Calculated properties

crystal	symmetry	theory	remark	enthalpy of mixing ΔH_mix from the Imma end members CaCrO4 and SrCrO4 [meV/atom]
monoclinic Cr2CaSrO8	No. 12	rVV10	doubtful: it includes the strain energy of another functional's geometry	-0.161